Simulation summary

[DFT (PBEsol)] cubic Cu (Fm-3m), iodine atoms randomly occupying copper lattice sites, N_defects/N_sites = 2.9/100: r.m.s. atomic displacement √⟨u²⟩ relative to the lattice sites = 0.14 Å, largest principal lattice strain in any cell vs. the perfect crystal at the same volume (±2 points) = 0.7 %